With PBE, we obtain for h-scandium mononitride (space group P63/mmc) a shear modulus (Hill average) of 69.23 GPa, a Young's modulus (Hill average) of 181.2 GPa and a Poisson's ratio (Hill average) of 0.309.